Simulation summary

[r²SCAN] La5 O12 Sn2 (C2/m), (100)-oriented surface, terminated by a half layer of O over 2 O and 2 La and, on the other side, terminated by a half layer of O over LaSn2O4: mean surface energy γ = 0.95 J/m2, tensile surface stress averaged over both faces and all in-plane directions = 1.1 N/m
[HSE] As1 Cu1 Sr1 (P63/mmc), Li_Sr: transition level ε(-/0) measured from the VBM = 0.00 eV, transition level ε(-/0) measured down from the CBM = 0.54 eV
[r2SCAN with HSE06 band edges] Ag2 O9 Ti4 (C2/m), Ag_Ti, 4i site at (0.3, 0, 0.61) (remark: further charges may be stable): emission FWHM at 300 K for electron capture in charge state -2 = 0.53 eV
[r²SCAN] Bi1 F1 Mo1 O4 (C2/m), (001)-oriented surface, terminated by Bi over O2F, from the bulk band edges: E_vac − E_CBM = 3.22 eV
[r2SCAN+U] As2 O9 Sr2 V1 (Cc), (10-1)-oriented surface, terminated by 2 O over 2 O and Sr2VOAs2, from the bulk band edges: VBM depth below vacuum = 5.78 eV
[r²SCAN] V3GaN (Cmcm), (130) surface, ending in Ga over 3 V: surface relaxation Δz of the outer Ga atoms (relative to the slab center, outward positive) = 0.15 angstrom
[r2SCAN+U] F3 O5 V3 (Cc), (010)-oriented surface, terminated by F over F and 2 O: γ_surf = 0.27 J/m2
[r2SCAN with HSE06 band edges] thortveitite-type In2Si2O7, Va_In: transition level ε(3-/2-) measured from the VBM = 3.10 eV, transition level ε(3-/2-) measured down from the CBM = 1.61 eV